gaseous CuOI
functional: PW6B95-D3(BJ)//ωB97X-D3(BJ)
remark: the singlet is spin-contaminated, so the true gap may be twice this
relative energy of the singlet (triplet taken as zero): 35.6 kJ mol⁻¹

hydroxylated α-Al2O3(0001), with 5.1 terminal OH and 5.1 bridging OH per nm², reaction O-H* + GaMe3 → O-GaMe2* + CH4 (first ligand exchange), 1.37 nm² cell
functional: HSE06-D3(BJ)//r²SCAN+rVV10
computed thin-slab band gap including surface states before the reaction: 6.73 eV
top of the slab's occupied states referenced to vacuum before the step: -8.36 eV
slab LUMO energy relative to vacuum before the reaction step: -1.63 eV
computed thin-slab band gap including surface states at the transition state: 5.51 eV
computed energy gap of the reacted thin slab including surface states once any gaseous product has left: 6.09 eV
vacuum-aligned highest occupied eigenvalue of the slab in the final state without any gas-phase product: -7.40 eV

RuO2 in P42/mnm, rutile-type structure, in shear on (110) along [001], other stresses relaxed
functional: r2SCAN
remark: run without spin, though a magnetic state lies lower at the highest stress
true (Cauchy) shear stress when sheared by 21%: 24.3 GPa
true (Cauchy) shear stress when sheared by 24.5%: 27.2 GPa

gas-phase conversion of SiH(CH<sub>3</sub>)<sub>3</sub> to CH<sub>3</sub>SiH(CH<sub>3</sub>)PH<sub>2</sub> via protonolysis by PH<sub>3</sub> with release of CH<sub>4</sub>
functional: ωB97X-D3(BJ)
distance between the newly bonded Si and P atoms in the first product: 2.25 Å
Mayer's bond order for the new silicon-phosphorus bond in the first-listed product: 1.04
Si Hirshfeld charge (first product): 0.30 e
length of the newly formed H–C bond in the second product: 1.10 Å
second-product Mayer bond order for the newly created H–C bond: 1.00

monoclinic HfO2 in P21/c, Sn on Hf's site next to interstitial Li, charge +1, atom: O with 1 Li at 2.02 Å, 1 Sn at 2.15 Å and 3 Hf at 2.25 to 2.37 Å, 2.0 Å from the defect
functional: PBEsol ΔSCF on r²SCAN geometries
remark: such values missed their lab check
O 1s binding energy shift with respect to the corresponding site in the pristine bulk: 0.36 eV
O 1s BE shift referenced to the mean over O sites in the pristine host: 0.60 eV

Ge-N bond breaking by aqueous HF etchant on surface-oxidized Ge nitride (surface cluster model GeF<sub>3</sub>-NHGe(OH)<sub>3</sub>), explicit solvation by 3 further H2O, 1 mol dm⁻³ etchant, by an associative mechanism
functional: ωB97M-V/C-PCM//B3LYP-D4
remark: this method missed its lab check; the change with temperature is unreliable
log10 of the Eyring rate constant per bond (s⁻¹) at 80 °C and 1 M etchant: 5.4

H<sub>3</sub>PO<sub>4</sub>-assisted hydrolysis of the Si-H bond of Si(OSiH<sub>3</sub>)<sub>2</sub>(SiH<sub>3</sub>)-H in aqueous solution (cluster model of silicon's native oxide), explicit solvation by 3 further H2O, 1 mol dm⁻³ etchant, by an associative mechanism
functional: r²SCAN-D4/SMD//B3LYP-D4
remark: this method missed its lab check
Gibbs energy change ΔG for forming the prereaction complex from the separated reactants at 25 °C: 25.5 kJ mol⁻¹
free energy of activation from the separated reactants to the first transition state at 25 °C (Si–O bond formation with 2 hydrogen transfers): 77.0 kJ mol⁻¹
ΔG of the adduct intermediate with respect to the separate reactants at 25 °C: 58.6 kJ mol⁻¹
ΔG(TS2, Si–H cleavage + H transfer) vs. separated reactants at 25 °C: 79.2 kJ mol⁻¹
ΔG of the product complex vs. separated reactants (25 °C): -58.8 kJ mol⁻¹

H-terminated 4H-SiC(0001) (one H per top Si) with 12.2 H per nm² replaced by Cl, reaction H(surface) + HCl(g) → Cl(surface) + H2(g), 0.98 nm² supercell
functional: rev-vdW-DF2//r²SCAN+rVV10
remark: r2SCAN+rVV10 missed its lab check on metals; a rebuilt layer, which a real surface needn't reach; on the hexagonally stacked one of this polytype's two terraces
integral reaction energy at this coverage, averaged from zero coverage: -0.47 eV
incremental reaction energy, averaged from 9.2 per nm² up to this coverage: 0.09 eV